Calculated properties

With DFT-PBEsol, we obtain for orthorhombic PbIn₂O₄ in Ama2 a density of 6.516 g/cm^3, an average nearest-neighbor distance of 2.080 Å, a unit cell dimension a of 8.777 Å, a lattice parameter b of 10.15 Å, a unit cell dimension c of 5.728 Å and an average In-site bond length (4 nearest neighbors) of 2.060 Å. Experiment gives Si (Fd-3m) at ambient pressure a density of 2.33 g/cm³ (bulk). Calculations on monoclinic Si in C2/m (external pressure of 10 GPa) with DFT-PBE yield a density of 3.225 g/cm^3, an average nearest-neighbor distance of 2.469 Å and a closest interatomic contact involving silicon of 2.469 Å. With DFT-PBE, we obtain for KB2C6 in Amm2 a density of 1.744 g/cm^3, an average nearest-neighbor distance of 1.637 Å, a lattice parameter b of 5.112 Å and a unit cell dimension c of 9.044 Å. With DFT-PBE, we obtain for LiCuHgI4 in P222 a density of 4.998 g/cm^3, an average nearest-neighbor distance of 2.704 Å, a unit cell dimension a of 6.316 Å, a lattice parameter b of 6.387 Å, a unit cell dimension c of 6.413 Å and an average Li-site bond length (4 nearest neighbors) of 2.797 Å. With DFT-PBEsol, we obtain for tetragonal LiAlSi in P4/nmm a density of 1.967 g/cm^3, an average nearest-neighbor distance of 2.579 Å, a unit cell dimension a of 3.978 Å, a unit cell dimension c of 6.616 Å and an average Li-site bond length (13 nearest neighbors) of 3.095 Å. With PBE+D3(BJ), we obtain for monoclinic NbPtS₂Se₂ in P2/m a density of 6.921 g/cm^3, an average nearest-neighbor distance of 2.473 Å, a unit cell dimension a of 5.663 Å, a lattice parameter b of 3.543 Å, a unit cell dimension c of 6.108 Å and a conventional unit-cell parameter β of 93.20 degrees. Calculations on orthorhombic Cs₂Au₂Br₅I in Fmm2 with DFT-PBE yield a density of 5.084 g/cm^3, an average nearest-neighbor distance of 2.827 Å, a unit cell dimension a of 11.45 Å, a lattice parameter b of 11.89 Å, a unit cell dimension c of 11.38 Å and a mean first-shell distance at the I site of 2.704 Å. Calculations on cubic VIrSi in F-43m with DFT-r2SCAN yield a density of 9.644 g/cm^3, an average nearest-neighbor distance of 2.475 Å, a unit cell dimension a of 5.717 Å and an average Ir-site bond length (8 nearest neighbors) of 2.475 Å.